DFT results

crystal & case & theory & remark & result \\
\hline
a-InZnO (In:Zn = 2:1) & O atom (bonded to 3 In and 1 Zn; 3.08 Å from the defect) at an O vacancy (charge 0; the missing O was bonded to 1 In and 2 Zn; nearest metals Zn at 1.7 Å, In at 1.8 Å, Zn at 2.4 Å, In at 3.5 Å and In at 3.5 Å) & HSE06 on r2SCAN geometries & such values missed their lab check; a learned potential made the glass; includes a lasting rearrangement of the glass & ¹⁷O quadrupole coupling constant (C_Q) 3.71 MHz \\
single Au adatom on the V(110) surface & - & r2SCAN+rVV10 & this method missed its lab check on metal adatoms; the slab's magnetism may be an artefact & adsorption energy referenced to the isolated gas-phase atom (negative if bound) -4.516 eV \\
monoclinic ZrO2 & carbon–fluorine complex (CO–FO), charge 0, spin 1/2, on the O site with 4 Zr at a mean 2.21 Å and the O site with 3 Zr at a mean 2.09 Å, about C1 symmetry, nucleus: Zr with 6 O at 2.07 to 2.33 Å and 1 C at 2.20 Å, 2.2 Å from the atom with the most spin & r2SCAN on HSE06 geometries & this charge is never the stable one; the sign means little, as η is near 1 & quadrupole interaction constant eQV_zz/h for zirconium-91 -30.0 MHz \\
Si vacancy near the interface of HfO2/SiO2 on (110)-oriented Si & 0.6 Å into the Si from interface 4, the lower (110) face of Si against SiO2, at a site bonded to 1 O + 3 Si & TASK & one site in one model; a metastable level in HSE06; includes a wider rearrangement of the stack; not converged with the cell's size; the same calculation in HSE06 missed its lab check & thermodynamic charge-state transition energy (+2/+1) from the top of the silicon valence band 0.04 eV \\
formation of 2 H* from surface-bound H2 on the (211) facet of Ir with 2.2 Cp rings per nm² already adsorbed & 1.82 nm² cell & harmonic transition-state theory on rev-vdW-DF2 & this method missed its lab check on clean surfaces' barriers; the saddle is mainly another motion than the bond's breaking & base-10 logarithm of the per-site reverse rate constant in s⁻¹ at 300 °C and unit coverages 3.4 \\
AlAs & oxygen–hydrogen complex (O_As–H_i), charge +2, atom: As with 4 Al at 2.40 to 2.53 Å, 2.9 Å from the defect & r2SCAN ΔSCF & such values missed their lab check; one k-point can split like atoms by about 0.3 eV & As 3d XPS chemical shift relative to the defect-free host 0.86 eV; initial-state contribution to the As 3d core-level shift relative to the perfect crystal 0.91 eV; final-state contribution to the As 3d core-level shift relative to the perfect crystal -0.05 eV \\
a-InGaO (In:Ga = 1:2) & O atom (bonded to 1 In and 2 Ga; 3.67 Å from the defect) at an O vacancy (charge +2; the missing O was bonded to 2 In and 1 Ga; nearest metals In at 2.1 Å, Ga at 2.2 Å, In at 2.5 Å, In at 2.9 Å and In at 3.1 Å) & HSE06 on r2SCAN geometries & such values missed their lab check; a learned potential made the glass; includes a lasting rearrangement of the glass & ¹⁷O quadrupole coupling constant (C_Q) 7.45 MHz \\
prereaction complex for the insertion MoBr4(g) + SiCl2(g) → Mo(SiBrCl2)Br3(g) & triplet & ωB97X-D3(BJ) & - & length of the Mo–Br bond that is cleaved in the reaction 2.46 angstrom; Mayer bond order for the molybdenum–bromine bond that undergoes cleavage in the reaction 0.85; d(Mo–Si) for the bond formed by the reaction 3.46 angstrom; Mo-Si Mayer bond order (bond formed by the reaction) 0.03; d(Si–Br) for the bond formed by the reaction 2.62 angstrom; Si-Br Mayer bond order (bond formed by the reaction) 0.49 \\